Crystal & Symmetry & System & Functional & Remark & Surface energy [J/m2] & measured \\
\hline
Ta2AsP & P-6m2 & (11-20) surface, 10.0 Å film & DFT-PBEsol & - & 2.6 & - \\
rhombohedral AlGa$_2$InSb$_4$ (11$\bar{2}$0) surface & R3m, no. 160 & t$_{film}$ = 6.6 Å & DFT-PBEsol & - & 0.5 & - \\
Sc2S2Se & I-4m2 & (100) surface, 5.7 Å film & DFT-PBE & doubtful: it includes the strain energy of another functional's geometry & 0.5 & - \\
FeCoB2 & Amm2 & (010) surface, 8.6 Å film & DFT-PBE & - & 3.2 & - \\
orthorhombic NiIrGe$_2$ (100) surface & Pmn2$_1$, no. 31 & t$_{film}$ = 7.3 Å & DFT-PBE & - & 1.5 & - \\
fcc Sn (111) surface & - & t$_{film}$ = 11.2 Å & DFT-PBE & - & 0.3 & Sn (I41/amd): mean surface energy 0.673 J/m² (at melting point, in vacuum, zero creep) \\
ZrGe & Pnma & (100) surface, 14.2 Å film & DFT-PBE & - & 2.0 & - \\
monoclinic ordered Ga$_{0.8}$Al$_{0.2}$As (11$\bar{2}$0) surface & Cm, no. 8 & t$_{film}$ = 6.0 Å & DFT-PBEsol & - & 0.7 & - \\
In2GaAl2P5 & Cm & (010) surface, 6.0 Å film & WC & doubtful: it includes the strain energy of another functional's geometry & 0.9 & - \\
Ge3C & P3m1 & (11-20) surface, 5.4 Å film & DFT-PBE & - & 0.6 & - \\
trigonal ordered Sn$_{1.5}$Ge$_{0.5}$C (11$\bar{2}$0) surface & P3m1, no. 156 & t$_{film}$ = 3.7 Å & DFT (LDA) & doubtful: it includes the strain energy of another functional's geometry & 0.8 & - \\
B2 FeCo (110) surface & - & t$_{film}$ = 7.9 Å & DFT-PBE & doubtful: it includes the strain energy of another functional's geometry & 2.6 & - \\
rhombohedral Rb$_2$O (11$\bar{2}$0) surface & R$\bar{3}$m, no. 166 & t$_{film}$ = 10.7 Å & BLYP & doubtful: it includes the strain energy of another functional's geometry & 0.2 & - \\
Au4Ag & R-3m & (10-11) surface, 7.6 Å film & DFT-PBE & - & 0.8 & - \\
Mg3STe2 & P3m1 & (11-20) surface, 4.4 Å film & DFT-PBEsol & - & 0.3 & - \\
hexagonal Lu (0001) surface & P6$_3$/mmc, no. 194 & t$_{film}$ = 10.7 Å & r2SCAN+SOC & doubtful: it includes the strain energy of another functional's geometry & 1.3 & - \\
rhombohedral RhRu (11$\bar{2}$0) surface & R$\bar{3}$m, no. 166 & t$_{film}$ = 8.0 Å & DFT-PBEsol & - & 3.1 & - \\
tetragonal Ru$_2$HfSc (110) surface & P4/mmm, no. 123 & t$_{film}$ = 4.6 Å & PET-OMAD-S (machine-learned potential) & - & 2.1 & - \\
orthorhombic WHfO$_4$ (100) surface & Pmn2$_1$, no. 31 & t$_{film}$ = 9.1 Å & PET-MAD-S 1.6 (machine-learned potential) & - & 1.2 & - \\
AgSi4 & Fmmm & (100) surface, 9.8 Å film & SCC-DFTB (tight binding) & - & 0.5 & - \\
orthorhombic NiCo$_2$Fe$_3$ (100) surface & Cmmm, no. 65 & t$_{film}$ = 7.8 Å & MACE-MPA-0 (machine-learned potential) & - & 2.3 & - \\
Ca3Ag3P2As & P-62m & (10-10) surface, 12.1 Å film & PET-MAD-S 1.6 (machine-learned potential) & - & 1.0 & - \\
trigonal Al$_2$GaPAs$_2$ (11$\bar{2}$0) surface & P3m1, no. 156 & t$_{film}$ = 7.9 Å & PBE+D3(BJ) & doubtful: it includes the strain energy of another functional's geometry & 0.9 & - \\
orthorhombic ZrHfCN (100) surface & Pmn2$_1$, no. 31 & t$_{film}$ = 8.1 Å & r2SCAN+D3(BJ) & doubtful: it includes the strain energy of another functional's geometry & 3.2 & - \\
Ru2PtNi & Pmmm & (110) surface, 8.7 Å film & MACE-MPA-0 (machine-learned potential) & - & 1.9 & - \\
tetragonal Ru$_2$VTa (110) surface & P4/mmm, no. 123 & t$_{film}$ = 8.3 Å & PET-MAD-S 1.6 (machine-learned potential) & - & 2.8 & - \\
HfSiO4 & I41/amd & (110) surface, 9.2 Å film & DFT-PBEsol & doubtful: it includes the strain energy of another functional's geometry & 1.5 & - \\
rock-salt RbBr (001) surface & - & t$_{film}$ = 13.6 Å & DFT-PBE & - & 0.1 & - \\
tetragonal AgZn$_2$Sr (110) surface & P4/mmm, no. 123 & t$_{film}$ = 9.7 Å & DFT-PBEsol & - & 0.4 & - \\
monoclinic AgYCaGe (100) surface & C2/m, no. 12 & t$_{film}$ = 5.5 Å & rev-vdW-DF2 & doubtful: it includes the strain energy of another functional's geometry & 0.8 & - \\
CuAl2-type Sn$_2$Fe (101) surface & - & t$_{film}$ = 10.2 Å & DFT-r2SCAN & not the ground state; doubtful: it includes the strain energy of another functional's geometry & 0.7 & - \\
orthorhombic Ta$_2$O$_5$ (010) surface & Cmmm, no. 65 & t$_{film}$ = 12.9 Å & DFT-PBE & doubtful: it includes the strain energy of another functional's geometry & 0.5 & - \\